[harmonic transition-state theory on optB88-vdW//rev-vdW-DF2] SiO* → O* + Si* on Si-precovered Ru(0001) (15.7 Si atoms/nm²), supercell area of 1.02 nm² (remark: the same calculation in rev-vdW-DF2 missed its lab check on clean surfaces' barriers; the layer is metastable; a lower path, on which other bonds change too, may exist; no saddle was found on the path): log₁₀ of the forward rate constant k_f (s⁻¹) at 200 °C = 4.1, log₁₀ of the forward rate constant k_f (s⁻¹) at 300 °C = 5.8, log₁₀ of the forward rate constant k_f (s⁻¹) at 400 °C = 7.1, log10 of the reverse reaction rate per site in s⁻¹ at unit coverages and 300 °C = 8.1, base-10 logarithm of the reactive sticking coefficient at 300 °C = 0.0
[B2GP-PLYP-D3(BJ)//ωB97X-D3(BJ)] gaseous Cu(CO)2⁻, triplet, anion of: dicarbonylcopper (remark: the singlet is spin-contaminated, so the true gap is probably about twice this): ΔE_elec(singlet − triplet) = 0.44 eV
[r2SCAN+rVV10] H/Si(100)-(2×1) at one H per dimer atom, Si3H8 adsorbed, surface cell area 1.18 nm²: nearest-neighbor distance from the molecule's Si to surface H = 2.76 Å
[r2SCAN+rVV10] Hf0.5Zr0.5O2 (Pca2₁) doped with Si at 6.25% of the cation sublattice, biaxially strained (-3%) (001) film, one Hf15Zr15Si2O64 special quasi-random supercell, monodomain state, direction 1 the long axis and direction 3 the polar axis, with P measured from fluorite (remark: not checked against measurements): stiffness matrix element C44 = 93 GPa, stiffness matrix element C55 = 102 GPa, stiffness matrix element C66 = 140 GPa